Computed values

| formula | symmetry | system | functional | remark | ΔE_f [eV per atom] | experiment |
|---|---|---|---|---|---|---|
| Cr3Mo3Ge2 | R32 | superlattice with a 1 + 1 repeat | RPA@r2SCAN | - | -0.13 | - |
| V2CSn MAX phase | - | - | MS2 | doubtful: it includes the strain energy of another functional's geometry | -0.38 | - |
| Cu3Sn | P6_3/mmc | - | PBEsol+D3 | doubtful: it includes the strain energy of another functional's geometry | -0.03 | Cu3Sn (ε): formation enthalpy = -33 kJ/mol (298 K) |
| ordered Mo0.5W0.5Si0.5Ge1.5 | Cm | superlattice with a 2 + 2 repeat | DFT (PBEsol) | - | -0.22 | - |
| NbSe (niobium monoselenide) | P-6m2 | - | SOGGA | - | -0.70 | - |
| La2CoNi | P-3m1 | superlattice with a 3 + 3 repeat | WC | doubtful: it includes the strain energy of another functional's geometry | -0.03 | - |
| rock-salt indium phosphide | Fm-3m | - | MACE-MPA-0 (machine-learned potential) | - | 0.00 | InP (F-43m): formation enthalpy = -88.7 kJ/mol (298 K) |
| FePd2Cu | P4/mmm | - | WC | doubtful: it includes the strain energy of another functional's geometry | -0.08 | - |